Calculated properties

We ran r2SCAN+rVV10 on BiAl3Te3 [Cm] and found that its ρ is 5.08 g/cm³, its formation energy ΔE_cp relative to the most competing phases is 12 meV per atom and its cohesive energy E_c is 3.41 eV atom⁻¹.
When LaMoN3(100) surface [Pna21] is calculated with DFT-r2SCAN, the surface energy is 1.36 J/m^2.
When BaSiBi [P1] is calculated with DFT-r2SCAN, the magnetic moment is 0.00 Bohr magnetons per atom.
We ran DFT-r2SCAN on Cu2Be2GeO5 [P1] and found that its ρ is 5.28 g/cm³, its formation energy ΔE_cp relative to the most competing phases is 109 meV per atom and its cohesive energy E_c is 5.14 eV atom⁻¹.
We ran DFT-r2SCAN on VFe [Fd-3m] and found that its ρ is 7.23 g/cm³, its cohesive energy E_c is 4.74 eV atom⁻¹ and its electronic DOS g(E_F) is 0.321 per eV per atom.
When Fe3Pt [Fm-3m] is calculated with DFT-r2SCAN, the shear modulus is 77.3 GPa and the tensile modulus is 205 GPa.
We ran DFT-r2SCAN on LiZnCo4Mo2N8 [P-42m] and found that its ρ is 5.58 g/cm³, its formation energy ΔE_cp relative to the most competing phases is 143 meV per atom, its cohesive energy E_c is 4.65 eV atom⁻¹ and its electronic DOS g(E_F) is 0.38 per eV per atom.
We ran DFT-r2SCAN on CaZr5C3 [P-3] and found that its enthalpy of formation is -0.67 eV atom⁻¹.
We ran DFT-r2SCAN on K2CuMn2(SH)S3 [Cm] and found that its bulk modulus B_0 is 25 GPa.
When Mg4Se3S [R3m] is calculated with r2SCAN+rVV10, the enthalpy of formation is -1.49 eV atom⁻¹.
We ran r2SCAN+U on Fe2GaCrO6 [Cm] and found that its bulk modulus B_0 is 171 GPa.
When HfTiMnNiSi2 [P21/m] (double counting: fixed, bands: pbesol, kelvin: 600) is calculated with PBEsol+DMFT at 600 K with a fixed double counting, the magnetic-ion share of the DMFT DOS at the gap edge where that share is smaller (0 if gapless or if a wide band sets the gap) is 0.00 %.
We ran r2SCAN+U+rVV10 on Mn(NH2)2 [P42/nmc] and found that its magnetic moment is 0.00 Bohr magnetons per atom.
When the (010) surface of BeVS3 [C2221] is calculated with r2SCAN+rVV10, the ionization potential is 6.17 eV.
When YCoSi2 [P21/m] is calculated with DFT-r2SCAN, the magnetic moment is 0.15 Bohr magnetons per atom.
When trirutile magnesium antimonate is calculated with DFT-r2SCAN, the shear modulus is 107 GPa and the tensile modulus is 270 GPa.